Calculated properties

TiNbC2 (space group P-6m2) by DFT (LDA) → density of states within about 0.2 eV of the Fermi energy 0.289 states/eV per atom, avg. Fermi velocity v_F 5.877 10⁵ m/s, polycrystalline shear modulus in the Voigt-Reuss-Hill approximation 80.88 GPa, isotropic Young's modulus in the Voigt–Reuss–Hill (VRH) scheme 218.3 GPa, Poisson's ratio (Hill) 0.349
CuNb2Sb3 (space group P-4m2) by WC → density of states within about 0.2 eV of the Fermi energy 0.594 states/eV per atom
AgPd3 (space group Pm-3m) by MN12-SX → density of states within about 0.2 eV of the Fermi energy 0.584 states/eV per atom
Al2Ga3La (space group P-3m1) by r²SCAN-L → density of states within about 0.2 eV of the Fermi energy 0.312 states/eV per atom
Hg2GeSiAs4 (space group I-42m) by DFT (PBEsol) → density of states within about 0.2 eV of the Fermi energy 0.224 states/eV per atom
Zn2PtCa (space group P4/mmm) by r²SCAN+SOC → density of states within about 0.2 eV of the Fermi energy 0.381 states/eV per atom
BaSr3Zn2 (space group P4mm), +2% uniaxial strain along [001], other dimensions held by v2-sregTM → density of states within about 0.2 eV of the Fermi energy 0.886 states/eV per atom
NiPtGeSi (space group Pmm2), under 7.5 GPa pressure by hybrid DFT (HSE06) → density of states within about 0.2 eV of the Fermi energy 0.170 states/eV per atom, avg. Fermi velocity v_F 7.943 10⁵ m/s
BiHf2 (space group I4/mmm) by r²SCAN+rVV10 → density of states within about 0.2 eV of the Fermi energy 0.778 states/eV per atom
SnMo3Nb3Ge (space group R3) by LDA+SOC → density of states within about 0.2 eV of the Fermi energy 0.413 states/eV per atom
CdIrCa2C (space group P4/mmm), fixed Ca2IrAgC cell by hybrid DFT (HSE06) → density of states within about 0.2 eV of the Fermi energy 0.314 states/eV per atom
YBaB2O6 (space group R-3), fixed BaScB2O6 cell by PBEsol+SOC → density of states within about 0.2 eV of the Fermi energy 0.786 states/eV per atom
Mo4Nb (space group R-3m) by DFT (r2SCAN) → density of states within about 0.2 eV of the Fermi energy 0.467 states/eV per atom
Zn2NiRu (space group P4/mmm) by BLYP → density of states within about 0.2 eV of the Fermi energy 1.061 states/eV per atom, avg. Fermi velocity v_F 2.852 10⁵ m/s
CuPdSb2 (space group P-3m1), fixed PdAuSb2 cell by DFT (r2SCAN) → density of states within about 0.2 eV of the Fermi energy 0.374 states/eV per atom, avg. Fermi velocity v_F 7.687 10⁵ m/s, ħω_p (directional average) 5.994 eV, intraband plasma frequency ω_p (E ∥ ab) 6.395 eV, free-carrier plasma energy in the c direction 5.098 eV, orientation-averaged ρλ product 12.68 10⁻¹⁶ Ω m²
ZrCu2Na2Se4 (space group C2/m), fixed Na2Cu2ZrS4 cell by HLE17 → density of states within about 0.2 eV of the Fermi energy 0.063 states/eV per atom